First-principles data

Formula  Case  Theory  Remark  Result
the reaction Ti(NH3)F* → TiF* + NH3* on N/Ti-terminated TiN(100)  -  harmonic transition-state theory on rev-vdW-DF2  this method missed its lab check on barriers; a lower minimum than the products' lies just after the saddle  log10 of the backward rate constant in s⁻¹ (300 °C, per site at unit coverages) 10.6
the reaction SiI2N(CH3)2* → N(CH3)2* + SiI2* on Si-terminated hexagonal MoSi2(10-11)  -  harmonic transition-state theory on r2SCAN+rVV10//rev-vdW-DF2  the same calculation in rev-vdW-DF2 missed its lab check on barriers; the surface itself rearranges; the barrier may be too low, as DFT didn't follow the whole path  log10 of the backward rate constant in s⁻¹ (300 °C, per site at unit coverages) 4.9
IrAl(110) surface reaction AlH(N(CH3)2) → Al(N(CH3)2) + H (Al/Ir termination, all species adsorbed)  -  harmonic transition-state theory on rev-vdW-DF2  this method missed its lab check on barriers  log10 of the backward rate constant in s⁻¹ (300 °C, per site at unit coverages) 11.0
Langmuir–Hinshelwood step Al(CH3CH(CH2)CH3)2* + TaI5* → Al(CH3CH(CH2)CH3)2I* + TaI4* on the Al-terminated Al3Ta(110) slab  -  harmonic transition-state theory on RPBE//rev-vdW-DF2  close to its periodic image, so may depend on the cell's size  log10 of the backward rate constant in s⁻¹ (300 °C, per site at unit coverages) -1.3
the reaction CH3CH2CH* → CH3CH2C* + H* on Si-terminated PtSi(011) (axes b < a < c)  -  harmonic transition-state theory on RPBE//rev-vdW-DF2  the surface itself rearranges  log10 of the backward rate constant in s⁻¹ (300 °C, per site at unit coverages) 2.8
the reaction SiI4* → SiI3* + I* on Si-terminated C54-TiSi2(111)  -  harmonic transition-state theory on RPBE//rev-vdW-DF2  the saddle is mainly another motion than the bond's breaking  log10 of the backward rate constant in s⁻¹ (300 °C, per site at unit coverages) 1.6; log10 of the reaction probability per collision from the gas (300 °C) -9.7
the reaction Al(Me-amd)Cl2* → AlCl2* + Me-amd* on Al/Sc-terminated Al3Sc(111)  Me-amd: N,N'-dimethylacetamidinate  harmonic transition-state theory on RPBE//rev-vdW-DF2  -  log10 of the backward rate constant in s⁻¹ (300 °C, per site at unit coverages) 10.9; log10 of the reaction probability per collision from the gas (300 °C) -11.8
the reaction AlH3Br* → AlH3* + Br* on Mo(110)  -  harmonic transition-state theory on rev-vdW-DF2  this method missed its lab check on barriers; no saddle, as the path falls straight to the products; further bonds break past the saddle  log10 of the backward rate constant in s⁻¹ (300 °C, per site at unit coverages) 9.5
reaction Cu(hfac)2* → Cu(hfac)* + hfac* on Cu(111)  hfac: hexafluoroacetylacetonate  harmonic transition-state theory on RPBE//rev-vdW-DF2  -  log10 of the backward rate constant in s⁻¹ (300 °C, per site at unit coverages) 10.5; log10 of the reaction probability per collision from the gas (300 °C) -9.3
the reaction Si2* → 2 Si* on Ir(111)  -  harmonic transition-state theory on r2SCAN+rVV10//rev-vdW-DF2  the same calculation in rev-vdW-DF2 missed its lab check on barriers; an earlier saddle may be higher; a reactant or product has no intact minimum  log10 of the backward rate constant in s⁻¹ (300 °C, per site at unit coverages) 9.1
reaction cyclo[CCHCHCHCH]* → CHCHCHCHC* on Ni/Si-terminated NiSi(010) (axes b < a < c)  -  harmonic transition-state theory on rev-vdW-DF2  this method missed its lab check on barriers; the surface itself rearranges  log10 of the backward rate constant in s⁻¹ (300 °C) -2.0
fragmentation of surface-bound Mo(NH3)Cl into surface-bound MoCl and NH3 on the (001) face of beta-Mo2N terminated by molybdenum and nitrogen  -  harmonic transition-state theory on RPBE//rev-vdW-DF2  the program warned about an electronic state  log10 of the backward rate constant in s⁻¹ (300 °C, per site at unit coverages) 2.6